Calculated properties

Compound; Symmetry; System; Method; Defect formation energy [eV]
Sc3Al2N5; R-3m; neutral Sc vacancy (site 2 of 2), 40-atom cell, from the pure elements; PET-OMat-S (machine-learned potential); 9.28